Computed values

formula	method	remark	result
CH3Br* → CH3* + Br* on Mo(111)	harmonic transition-state theory on RPBE//rev-vdW-DF2	-	log10 of the forward rate constant in s⁻¹ (200 °C) 10.5; log10 of the forward rate constant in s⁻¹ (300 °C) 10.8; log10 of the forward rate constant in s⁻¹ (400 °C) 11.1; log10 of the backward rate constant in s⁻¹ (300 °C, per site at unit coverages) -8.5; log10 of the reaction probability per collision from the gas (300 °C) -3.7
the reaction CHCCHCC* → CCHCC* + CH* on Ru(0001)	harmonic transition-state theory on optB88-vdW//rev-vdW-DF2	the same calculation in rev-vdW-DF2 missed its lab check on barriers	log10 of the forward rate constant in s⁻¹ (200 °C) 0.6; log10 of the forward rate constant in s⁻¹ (300 °C) 2.9; log10 of the forward rate constant in s⁻¹ (400 °C) 4.4; log10 of the backward rate constant in s⁻¹ (300 °C, per site at unit coverages) 2.8
decomposition of adsorbed CCHCH(C)O to adsorbed CCHCHO and adsorbed atomic carbon on the Ir(111) surface	harmonic transition-state theory on r²SCAN+rVV10//rev-vdW-DF2	the same calculation in rev-vdW-DF2 missed its lab check on barriers	log10 of the forward rate constant in s⁻¹ (200 °C) 7.4; log10 of the forward rate constant in s⁻¹ (300 °C) 8.4; log10 of the forward rate constant in s⁻¹ (400 °C) 9.2; log10 of the backward rate constant in s⁻¹ (300 °C, per site at unit coverages) -0.5
COH* → CO* + H* on Rh(111)	harmonic transition-state theory on optB88-vdW//rev-vdW-DF2	the same calculation in rev-vdW-DF2 missed its lab check on barriers	log10 of the forward rate constant in s⁻¹ (200 °C) 3.5; log10 of the forward rate constant in s⁻¹ (300 °C) 5.1; log10 of the forward rate constant in s⁻¹ (400 °C) 6.2; log10 of the backward rate constant in s⁻¹ (300 °C, per site at unit coverages) -2.0